DFT results

At the transition-state theory on ωB97M-V//r2SCAN+rVV10 level, trimethylaluminium adsorbed on a full inhibitor layer of (dimethylamino)trimethylsilane (bound by SiMe3(NMe2) + H* → SiC3H9* + C2H7N; 2.8 per nm²), less one molecule per cell, on a-SiO2 with an OH site density of 4.1 sites/nm² (1.45 nm² cell, gas at 10 Pa) (remark: not checked against measurements; one patch of a glass that a learned potential made; the slab has a lower form; with estimated vibrations) shows a log₁₀ of the equilibrium fractional surface coverage of the undissociated molecule at 250 °C, reactions excluded of -5.9. At the transition-state theory on optB88-vdW//r2SCAN+rVV10 level, Mo(CO)6 adsorbed on a full inhibitor layer of butanoic acid (bound by nPrCOOH + NH2* → C4H7O2* + NH3; 4.3 per nm²), less one molecule per cell, on NH2/NH-terminated amorphous Si3N4 (4.3 NH2/nm², 4.3 NH/nm²) (1.16 nm² cell, gas at 10 Pa) (remark: not checked against measurements; one patch of a glass that a learned potential made; the slab has a lower form; with estimated vibrations) shows a log₁₀ of the equilibrium fractional surface coverage of the undissociated molecule at 250 °C, reactions excluded of -5.5. At the transition-state theory on r2SCAN+rVV10 level, tetrakis(ethylmethylamido)hafnium adsorbed on a full inhibitor layer of bis(dimethylamino)dimethylsilane (bound by SiMe2(NMe2)2 → SiC6H17N2* + ½ H2; 1.9 per nm²) on pristine Ru(0001) (1.57 nm² cell, gas at 10 Pa) (remark: not checked against measurements; with estimated vibrations) shows a log₁₀ of the equilibrium fractional surface coverage of the undissociated molecule at 250 °C, reactions excluded of -9.5. According to transition-state theory on rev-vdW-DF2//r2SCAN+rVV10, bis(cyclopentadienyl)dimethylhafnium adsorbed on a full inhibitor layer of butylphosphonic acid (bound by BuPO3H2 → PC4H10O3* + ½ H2; 5.4 per nm²) on pristine W(110) (1.48 nm² cell, gas at 10 Pa) (remark: not checked against measurements; with estimated vibrations) has a log₁₀ of the equilibrium fractional surface coverage of the undissociated molecule at 250 °C, reactions excluded of -9.7.